Crystal	System	Functional	Remark	Result
t-phase Hf0.5Zr0.5O2 (space group P42/nmc)	εxx = εyy = -3% referred to the polar phase's (011) plane, this phase's own lowest-energy orientation, one SQS realization, Hf16Zr16O64	r²SCAN+rVV10	the tetragonal cell is distorted, and is tetragonal only on average	Z*(Hf), mean 5.10 e; Z*(Zr), mean 5.20 e; Z*(O), mean -2.57 e
m-phase HfO2 with P21/c symmetry	pinned to the (111) surface mesh of the polar phase at 0% biaxial strain, own lowest-energy film orientation	r²SCAN+rVV10	the monoclinic phase is strongly distorted	Z*(Hf), mean 5.20 e; Z*(O), mean -2.60 e